Computed values

We ran r²SCAN+rVV10 on La5YP6 (C2/m) and found that its reflectance (450 nm) is 31 %, its reflectance (550 nm) is 31 %, its reflectance (633 nm) is 34 % and its reflectance (650 nm) is 34 %.